Task: estimate the TASK result for interstitial H near the Si(111)/SiO2 interface (5.3 Å from interface 2 in a-SiO2, bonded to 1 O for q = +1 and to 1 Si for q = -1) (remark: one site in one model; one charge is only metastable; the same calculation in HSE06 missed its lab check).
Answer: +1/0 trap level above the silicon valence band edge 1.17 eV